Relaxed structures from a DFT study of the aqueous cleavage of the Al-O bond of Al(OH)F(H2O)-OAl(OH)2(H2O) (a cluster model of Al2O3) by HF2⁻; 3 further explicit waters

They can include metastable forms and fragments. Learned potentials proposed many of the starting structures.

The products' complex (2 Al, 3 F, 14 H and 9 O atoms, charge -1, singlet), relaxed in B3LYP-D4 in a continuum of water:
28
pbc="F F F"
O -1.409 -3.426 -1.871
Al -1.077 -2.064 -0.823
O -0.978 -2.486 0.9
O 0.435 -1.298 -1.373
O -2.231 -0.722 -0.861
Al 0.206 1.301 1.696
O -0.838 -0.285 2.268
O 1.373 0.022 0.715
F -0.978 2.284 2.575
F 1.122 2.685 1
F 1.322 1.082 3.062
O 2.689 2.468 -1.118
O 0.447 1.31 -2.293
O -0.895 1.36 0.067
H -2.088 -4.056 -1.593
H -0.356 -3.173 1.176
H 1.108 -1.873 -1.763
H -0.397 1.515 -0.778
H -1.746 -0.085 2.541
H 1.857 -0.594 1.285
H -3.106 -0.875 -0.478
H 2.881 3.361 -1.44
H 2.151 2.597 -0.297
H -0.87 -1.157 1.748
H 0.5 0.345 -2.097
H 1.31 1.684 -2.002
H 1.051 -0.5 -0.083
H -1.485 0.581 -0.165

The reactants' complex (2 Al, 3 F, 14 H and 9 O atoms, charge -1, singlet), relaxed in B3LYP-D4 in a continuum of water:
28
pbc="F F F"
O -0.147 2.124 0.816
Al 1.002 0.877 0.377
O 2.64 1.558 0.199
O 1.256 -0.323 1.736
O 0.464 -0.058 -0.957
Al -0.944 -0.932 -1.412
O -0.676 -2.257 -2.513
O -1.752 -1.61 0.094
F -2.182 0.075 -2.061
F -0.135 -2.251 1.874
F 4.492 0.216 -0.466
O -3.581 -0.094 1.188
O 2.683 -1.338 -2.009
O -2.663 2.063 -0.162
H 0.066 2.747 1.524
H 2.721 2.453 -0.162
H 0.633 -1.213 1.827
H 1.532 -0.026 2.616
H 1.875 -0.893 -1.655
H -1.114 -1.92 0.834
H -2.471 -1.052 0.539
H 3.69 0.821 -0.167
H -3.309 0.777 0.788
H -3.442 0.004 2.142
H 0.239 -2.504 -2.699
H 3.413 -0.894 -1.538
H -2.548 1.511 -0.961
H -1.743 2.139 0.208

The reactants' complex (2 Al, 3 F, 14 H and 9 O atoms, charge -1, singlet), relaxed in B3LYP-D4 in a continuum of water:
28
pbc="F F F"
O 2.153 -0.946 -1.524
Al 1.683 0.745 -1.723
O 1.995 1.712 -0.277
O 2.25 1.391 -3.238
O -0.118 0.621 -1.653
Al -1.235 -0.137 -0.292
O -2.103 -1.053 1.225
O -2.252 1.41 -0.036
F -2.413 -0.786 -1.439
F -0.581 -2.957 1.796
F -1.306 3.545 0.237
O 0.984 -1.17 2.819
O -0.128 -1.762 -0.452
O 0.003 0.566 1.043
H 3.009 -1.15 -1.123
H 2.878 1.695 0.115
H 0.41 -1.935 2.535
H 2.188 2.345 -3.38
H -1.598 -1.876 1.549
H -1.749 2.531 0.103
H -2.995 1.481 -0.651
H 0.371 -0.061 1.729
H 0.717 -0.968 3.729
H -3.015 -1.331 1.047
H 0.808 -1.61 -0.769
H -0.123 -2.347 0.353
H 0.787 1.072 0.679
H -0.62 0.976 -2.4
